Computed values

The reaction Ru(dmbd)(CO)3 → Ru(dmbd)(CO)2* + CO* (dissociative adsorption; dmbd = 2,3-dimethylbutadiene) on bare Pt(111) (1.07 nm² cell) was studied in r2SCAN+rVV10 (remark: its electronic state is in doubt), where its Bader charge of the reacting Pt atom at the transition state equals -0.07 e, its Bader charge of the reacting Ru atom at the transition state equals 0.76 e and its Bader charge of the reacting C atom at the transition state equals 1.03 e.